PBEsol+D3(BJ) run on monoclinic CuAgGa₂Br₈ (C2) finished: energy of mixing ΔE_mix (reference states: CuGaBr₄ and AgGaBr₄, both in space group I4̄) = 2.817 meV/atom